At the ωB97M-V with measured sublimation enthalpies level, the reaction Mo(acac)3(g) + 3/2 Si2H6(g) → Mo(s) + 3 SiH3OC(CH3)(CHC(CH3)(O))(g) (acac: acetylacetonate) (remark: this method missed its lab check) shows a ΔHr at 298 K of -0.96 eV.
At the rev-vdW-DF2 level, HCl adsorbed on Al-terminated Al3Ti(110) shows an adsorbate Cl–H bond length of 1.32 Å.